Calculated properties

compound	space group	method	remark	average electron effective mass [m_0]
NaLi₂SeCl	I4mm, no. 107	GGA-PBEsol	-	0.38
Cs₂LiIrCl₆	Fm3̄m, no. 225	HSE06	-	0.74
Sr₃Ti₂SnO₉	P3̄m1, no. 164	r²SCAN	-	1.30
Ga₂SSe₂	Imm2, no. 44	TASK	-	0.26
MgHg₂S₃	Cmc2₁, no. 36	r²SCAN	-	0.15
K2AuH5	I4mm	GGA-PBEsol	-	0.77
barium hexafluorohafnate (BaHfF₆)	R3̄m, no. 166	r²SCAN+D3(BJ)-ATM	-	1.00
BaZnH₂O₂At₂	Cm, no. 8	LDA	-	0.25
Al5P3As2	I-4m2	TASK	-	0.38
Cs₂SiCl₅Br	I4mm, no. 107	GGA-PBEsol	-	0.61
PbCaS₂	R3̄m, no. 166	PBEsol+D3	-	0.26
Sr₂HfSe₄	I4/mmm, no. 139	MVS	doubtful	0.25